TASK run on monoclinic Hf3ZrS8 in C2/m, monoclinic finished: calculated largest spacing between adjacent energy levels near the Fermi level = 1.530 eV, calculated E_LUMO − E_HOMO = 1.530 eV